DFT results

We ran r²SCAN+rVV10 on a shorted capacitor of wurtzite Al0.86B0.14N (0001) between N-ended MoN(0001) electrodes (8 cation planes thick, ordered alloy with zigzag chains of the rarer cation, NiAs-type MoN strained to fit the film, abrupt single-domain model) (remark: not checked against measurements; the electrode is strained by up to 6.4%; an electrode reconstructed) and found that its Pz(film center)/Pz(bulk) is 97 %.